formula; case; functional; most positive spin population of an individual chlorine atom from Hirshfeld analysis; unpaired spin population on the carbon monoxide ligand from Hirshfeld analysis
gaseous LaCl3(CO)⁺; doublet, cation of: carbonyltrichlorolanthanum; ωB97X-D3(BJ); 0.51; 0.00